Computed values

We ran r2SCAN on Ag2ZnSnTe4 (space group I-42m) (-4.5% uniaxial strain along [001]) and found that its computed electronic band gap is 0.00 eV.
When a 2D sheet of ZrVSe2Te2 (+0.8% biaxial strain in its plane) is calculated with PW91, the computed electronic band gap is 0.00 eV.